Calculations on Re<sub>10</sub>Ga<sub>11</sub>Si<sub>9</sub> (space group P4) with r2SCAN yield a crystal density of 11.67 g cm⁻³, an energy relative to competing phases of 38 meV atom⁻¹, an atomization energy per atom of 5.22 eV atom⁻¹ and a density of states at the Fermi energy of 0.15 per eV per atom.
With r2SCAN, we obtain for NiPd2As2 (space group Ibam) (no spin) a crystal density of 9.12 g cm⁻³, an atomization energy per atom of 4.10 eV atom⁻¹ and a density of states at the Fermi energy of 0.394 per eV per atom.
With PBEsol, we obtain for ZrMoRu2P2 (space group Pmn21) a crystal density of 8.89 g cm⁻³ and a density of states at the Fermi energy of 0.59 per eV per atom.
With r2SCAN, we obtain for sulvanite-type Cu<sub>3</sub>VSe<sub>4</sub> a crystal density of 5.32 g cm⁻³, an energy relative to competing phases of -126 meV atom⁻¹ and an atomization energy per atom of 3.88 eV atom⁻¹.
Calculations on Re<sub>3</sub>Pd<sub>2</sub> (space group P-3m1) with BEEF-vdW yield a crystal density of 16.84 g cm⁻³ and a density of states at the Fermi energy of 0.86 per eV per atom.
With r2SCAN, we obtain for Gd<sub>3</sub>Sc<sub>3</sub>Pd<sub>2</sub>Pt (space group P-62m) a crystal density of 8.08 g cm⁻³, an energy relative to competing phases of 30 meV atom⁻¹, an atomization energy per atom of 4.95 eV atom⁻¹ and a density of states at the Fermi energy of 0.81 per eV per atom.
Calculations on YGaS2 (space group R-3m) with r2SCAN yield a crystal density of 3.86 g cm⁻³, an energy relative to competing phases of 175 meV atom⁻¹ and an atomization energy per atom of 4.74 eV atom⁻¹.
Experimentally, ThTl3 (Pm-3m) has a density of 13.11 g/cm³ (L12, 298 K, X-ray powder diffraction). With r2SCAN, we obtain for ThTl<sub>3</sub> (space group Pm-3m) a crystal density of 12.65 g cm⁻³, an atomization energy per atom of 3.28 eV atom⁻¹ and a density of states at the Fermi energy of 0.649 per eV per atom.
With r2SCAN, we obtain for Cs2NaCaF5 (space group Imma) a crystal density of 3.89 g cm⁻³, an energy relative to competing phases of 48 meV atom⁻¹ and an atomization energy per atom of 4.32 eV atom⁻¹.
With r2SCAN, we obtain for ZrGa<sub>2</sub> (space group Cmcm) a crystal density of 6.99 g cm⁻³, an atomization energy per atom of 4.28 eV atom⁻¹ and a density of states at the Fermi energy of 0.47 per eV per atom.
With r2SCAN+rVV10, we obtain for NaPt3O4 (space group Pm-3n) a crystal density of 12.17 g cm⁻³, an energy relative to competing phases of -29 meV atom⁻¹, an atomization energy per atom of 4.80 eV atom⁻¹ and a density of states at the Fermi energy of 0.13 per eV per atom.
In experiments on Ba(OH)2 (phase not stated), the density is 4.5 g/cm³ (powder, relative density). With r2SCAN, we obtain for Ba(OH)<sub>2</sub> (space group P-3m1) a crystal density of 3.72 g cm⁻³, an energy relative to competing phases of 49 meV atom⁻¹ and an atomization energy per atom of 4.37 eV atom⁻¹.
With r2SCAN, we obtain for CaV<sub>2</sub>O<sub>6</sub> (space group C2/m) a crystal density of 3.10 g cm⁻³, an energy relative to competing phases of -15 meV atom⁻¹ and an atomization energy per atom of 5.98 eV atom⁻¹.
Calculations on KTiO<sub>2</sub> (space group R-3m) with PBE yield a crystal density of 3.85 g cm⁻³, an energy relative to competing phases of 144 meV atom⁻¹, an atomization energy per atom of 5.41 eV atom⁻¹ and a density of states at the Fermi energy of 0.32 per eV per atom.
Calculations on ThNF (space group R-3m) with r2SCAN+rVV10 yield a crystal density of 9.44 g cm⁻³, an energy relative to competing phases of -117 meV atom⁻¹ and an atomization energy per atom of 7.19 eV atom⁻¹.
Measurements on NiS2 (Pa-3) find a density of 4.39 g/cm³. With PBE, we obtain for pyrite-type NiS<sub>2</sub> (space group Pa-3) a crystal density of 4.60 g cm⁻³, an energy relative to competing phases of 54 meV atom⁻¹, an atomization energy per atom of 3.87 eV atom⁻¹ and a density of states at the Fermi energy of 0.76 per eV per atom.